Computed values

rigid-ion Morse (force field) gives barium metagermanate (P6_3mc, #186) (remark: doubtful; without LO-TO splitting) a highest optical phonon frequency at Γ of 899 cm^-1.

PBEsol gives wurtzite cadmium(II) selenide (uniaxially strained by +2% along [0001], zero transverse strain) (remark: without LO-TO splitting) a highest optical phonon frequency at Γ of 177 cm^-1.

PBEsol predicts that a sheet of PtS2 (on the lattice of PtSe2) (remark: without LO-TO splitting) has a highest optical phonon frequency at Γ of 318 cm^-1.

PBEsol predicts that R8 elemental silicon ((0001) biaxial strain, ε = +2%) (remark: without LO-TO splitting) has a highest optical phonon frequency at Γ of 462 cm^-1. In the lab, unstrained Si (Fd-3m) shows a highest zone-centre phonon of 520 cm⁻¹ (Raman scattering).